Simulation summary

Formula & Space group & Case & Functional & Remark & Result \\
\hline
Ti$_2$Si$_2$MoC$_5$ & P3m1, trigonal & ordered P3m1 structure with 12% unlike-atom pairs & revTPSS & - & density of states within about 0.4 eV of the Fermi level 0.320 states/eV per atom \\
Hf$_3$C$_2$Sb & P6$_3$/mmc, hexagonal & -1.5% (0001) biaxial strain & r2SCAN & - & density of states within about 0.4 eV of the Fermi level 0.303 states/eV per atom; mean in-plane stress, positive in tension -5.466 GPa \\
Zr$_2$NiSi$_3$ & Fmmm, orthorhombic & - & r2SCAN & - & density of states within about 0.4 eV of the Fermi level 0.259 states/eV per atom \\
Y$_6$NbSe$_{12}$ & R-3, rhombohedral & - & PBEsol & - & density of states within about 0.4 eV of the Fermi level 0.457 states/eV per atom \\
Ti5Cr3C2N2 & C2 & on the lattice of Ti5Mo3C2N2 & N12 & - & density of states within about 0.4 eV of the Fermi level 0.863 states/eV per atom; spin polarisation near the Fermi level 8.66 %; largest spin moment on one atom 1.359 μB \\
Hf$_7$AlC$_2$N$_2$ & Pmm2, orthorhombic & - & LAK & - & density of states within about 0.4 eV of the Fermi level 0.424 states/eV per atom \\
NiSeO & P2$_1$3, cubic & - & PBEsol & - & density of states within about 0.4 eV of the Fermi level 0.618 states/eV per atom \\
Li$_7$Mn$_5$O$_{12}$ & P2/m, monoclinic & - & PBEsol & - & density of states within about 0.4 eV of the Fermi level 0.278 states/eV per atom; spin polarisation near the Fermi level -95.72 %; largest spin moment on one atom 2.175 μB \\
SnTe2 & P-6m2 & - & LDA & doubtful & density of states within about 0.4 eV of the Fermi level 0.572 states/eV per atom \\
copper zinc tin sulphide & Ama2, orthorhombic & - & r2SCAN & - & density of states within about 0.4 eV of the Fermi level 0.275 states/eV per atom; energy relative to the I-4 order 92.08 meV/atom \\
HfTa$_3$Nb$_4$ & I4/mmm, tetragonal & - & r2SCAN & - & density of states within about 0.4 eV of the Fermi level 1.415 states/eV per atom; energy relative to the P4/mmm order 2.749 meV/atom \\
La$_2$SbSe & R-3m, rhombohedral & - & PBEsol & - & density of states within about 0.4 eV of the Fermi level 0.433 states/eV per atom; energy relative to the P4/mmm order -17.77 meV/atom \\
Y$_8$C$_2$BiP$_3$ & Amm2, orthorhombic & - & r2SCAN & - & density of states within about 0.4 eV of the Fermi level 0.654 states/eV per atom \\
V2Cr4C3N3 & P3m1 & - & PBEsol & - & density of states within about 0.4 eV of the Fermi level 0.397 states/eV per atom; shear modulus (Hill average) 252.3 GPa; Young's modulus (Hill average) 615.0 GPa; elastic constant C11 639.3 GPa; elastic constant C12 211.3 GPa; elastic constant C13 178.7 GPa \\
ScMnH$_5$ & C2/c, monoclinic & - & HSE06 & doubtful: the run may have ended in a false, metastable or unconverged electronic or spin state & density of states within about 0.4 eV of the Fermi level 0.127 states/eV per atom \\
Ba$_4$NiAgO$_8$ & Cmmm, orthorhombic & under uniaxial strain of +2% in the [100] direction & r2SCAN & - & density of states within about 0.4 eV of the Fermi level 0.614 states/eV per atom; spin polarisation near the Fermi level -26.62 %; largest spin moment on one atom 0.268 μB; energy relative to the unstrained cell 1.790 meV/atom; uniaxial stress, positive in tension 2.490 GPa \\